Calculated properties

HSE06 on r²SCAN geometries run on zinc-blende SiC (3C, F-43m) with 6.25% Zn substitution on the Si sublattice (3.0×10²¹ dopants/cm³), non-SOC calculation, ordered array of neutral impurities, host at its undoped r2SCAN lattice constants (remark: not checked against measurements; unreliable, as the coarse k-mesh may polarize the carriers falsely; its carriers are neither clearly free nor bound) finished: exchange splitting of the conduction band minimum (minority minus majority spin) = 0.032 eV
r²SCAN run on baddeleyite-type HfO2, F–Zr complex (FO–ZrHf), charge -1, on the O site with 3 Hf at 2.04 to 2.14 Å, atom: Hf with 6 O at 2.03 to 2.22 Å and 1 F at 2.15 Å, 2.2 Å from the defect finished: QTAIM atomic charge of Hf in the ground state = 2.66 e
harmonic transition-state theory on optB88-vdW//rev-vdW-DF2 run on reaction Cu(hfac)(vtms)* + H* → Cu(vtms)* + Hhfac* on Al/Cu-terminated θ-CuAl2(101), Hhfac: hexafluoroacetylacetone (enol), hfac: hexafluoroacetylacetonate, vtms: vinyltrimethylsilane, SiC5H12 (remark: the same calculation in rev-vdW-DF2 missed its lab check on barriers; only an estimate, as no saddle converged) finished: log10(kf/s⁻¹) at 200 °C, per site at unit coverages = 4.9, log10(kf/s⁻¹) at 300 °C, per site at unit coverages = 6.4, log10(kf/s⁻¹) at 400 °C, per site at unit coverages = 7.5, common logarithm of the rate constant of the back reaction in s⁻¹ per site, at 300 °C and unit coverages = 7.1
r²SCAN run on cubic ZrC (Fm-3m, No. 225), diffusion of interstitial Mg (remark: not checked against measurements) finished: migration barrier in all three dimensions = 1.54 eV, dissolution energy of Mg at the rate-limiting saddle point (reference: bulk magnesium) = 8.26 eV
RPBE//r²SCAN+rVV10 run on YF3(010) with one added YF3 unit, reaction Y(CH3)3* → Y(CH3)3(g) at the added Y atom (originally bonded to 6 F), surface area of 1.66 nm² per cell (remark: not checked against measurements) finished: desorption energy (E_des) of the etch product = 0.83 eV
rev-vdW-DF2 run on reaction TiCpCl3* → TiCpCl2* + Cl* on Al-terminated γ-TiAl(110) precovered with 3.7 CH3CH(CH2)CH3 per nm², in-plane cell area 1.37 nm² (remark: the barrier may be too high, as the path starts above the reactants' lowest state; the surface itself rearranges; the layer rearranges into a higher form than its reference, and a lower one may exist; may include a further rebuilding of the surface) finished: Ti–Cl distance in the transition state, breaking bond = 3.21 Å, magnitude of the imaginary vibrational wavenumber at the saddle point, slab kept rigid = 59 cm⁻¹, net atomic Bader charges summed over the adsorbate in the transition state = -0.78 e, ZPE difference between transition state and initial state = -0.04 eV
G0W0@ωB97X-D3(BJ)//ωB97X-D3(BJ) run on gaseous Ni(EtCp)2, name: bis(ethylcyclopentadienyl)nickel (remark: not checked against measurements) finished: binding energy of occupied level 7 counted down from the HOMO, degenerate levels counted once = 9.8 eV, binding energy of occupied level 8 counted down from the HOMO, degenerate levels counted once = 10.3 eV, binding energy of occupied level 9 counted down from the HOMO, degenerate levels counted once = 11.8 eV, binding energy of occupied level 10 counted down from the HOMO, degenerate levels counted once = 11.9 eV, binding energy of occupied level 11 counted down from the HOMO, degenerate levels counted once = 12.0 eV, binding energy of occupied level 12 counted down from the HOMO, degenerate levels counted once = 12.1 eV
DD-PBE0 on HSE06 geometries run on beta-Si3N4 (P6_3/m, No. 176), Ag replacing Si (AgSi), charge 0, spin 3/2, about Cs symmetry, nucleus: Si with 4 N at 1.72 to 1.73 Å, 1.73 Å from the atom with the most spin, the higher in axial coupling's size of 2 such finished: net unpaired spin inside the atomic Voronoi polyhedron = 0.006 electrons